Computed values

ordered Ge₀.₇₅Sn₀.₂₅ in P3m1, Mn_{Ge} defect (next to 1 Ge and 3 Sn), 1 in every 27 substituted | PBEsol | N(E) within ~0.4 eV of E_F 0.153 states/eV per atom | spin polarization around the Fermi energy 6.58 % | total spin magnetic moment of the cell 3.374 μB | maximum local spin moment 3.151 μB
C54 TiGe2 in Fddd, Ta substituting for Ti, 8.33% Ta | PBEsol | N(E) within ~0.4 eV of E_F 0.362 states/eV per atom
Cu₂NF in P4̄m2 | r2SCAN | N(E) within ~0.4 eV of E_F 0.345 states/eV per atom
Pt2CuAl in Pmmm, neutral Al vacancy, under +1% of biaxial strain in the (100) plane ({110} on the underlying tetragonal axes), 32-atom cell | PBE | N(E) within ~0.4 eV of E_F 0.327 states/eV per atom